Calculated properties

compound & symmetry & case & theory & density of states within about 0.4 eV of the Fermi energy [states/eV per atom] \\
\hline
AuFe₂Hf₅ & I4/mcm & point defect Va(Au)⁰, 32-atom cell & rev-vdW-DF2 & 0.899 \\